First-principles data

Compound & Space group & System & Theory & Result & experiment \\
\hline
B3 BeSe & - & substitutional Co impurity at the Be site (CoBe), 1 in 16 & evGW0@r²SCAN & calculated maximum bandgap in the neighbourhood of the Fermi energy 3.422 eV; calculated energy gap between occupied and unoccupied states 3.422 eV & undoped BeSe (F-43m): band gap = 4.0 eV \\
(10$\bar{1}$0)-oriented MgZn$_2$O$_3$ surface & P$\bar{3}$m1 & 7.8 Å film & DFT-HSE06 & nearest-neighbor distance averaged over all atoms 1.875 Å; film thickness (nucleus to nucleus) 7.515 Å; shortest interatomic distance d$_{min}$ 1.773 Å & - \\